DFT results

PBEsol run on a 4-atom Ni cluster on bare tetragonal W2N(001), of the β-Mo2N type, lowest heaped or upright form (remark: the surface is metastable, as it has a lower form) finished: minimum Ni-Ni interatomic distance in the cluster = 2.25 Å, d_min(N_surf) = 1.86 Å, total Bader charge of the cluster = -0.40 e, m_s of the cluster (Hirshfeld, net) = 0.6 Bohr magnetons, adhesion energy relative to the free cluster frozen in its supported geometry (positive = bound) = 9.79 eV